- a-InGaZnO (In:Ga:Zn = 5:1:6), Zn atom (bonded to 4 O; 2.45 Å from the defect) at an O vacancy holding two H (charge 0; as two H on metals; the missing O was bonded to 1 In and 2 Zn; nearest metals Zn at 1.9 Å, In at 2.1 Å, Zn at 2.1 Å, Zn at 2.8 Å and Zn at 3.0 Å): r2SCAN (remark: such values missed their lab check; a learned potential made the glass; includes a lasting rearrangement of the glass) ⁶⁷Zn quadrupolar coupling constant C_Q 25.0 MHz, electric-field-gradient (EFG) asymmetry η 0.19
- reaction SiHCl3* → SiHCl2* + Cl* on Ni-terminated δ-Ni2Si(100) (axes b < a < c) precovered with 2.9 PF3 per nm², 1.05 nm² cell: harmonic transition-state theory on optB88-vdW//rev-vdW-DF2 (remark: the same calculation in rev-vdW-DF2 missed its lab check on clean surfaces' barriers; the layer rearranges into a higher form than its reference, and a lower one may exist) log10 kb (s⁻¹ per site, unit coverages) at 300 °C 3.8, log10 γ (reaction probability per gas-phase collision with the surface, no blocking by the layer, 300 °C) 0.0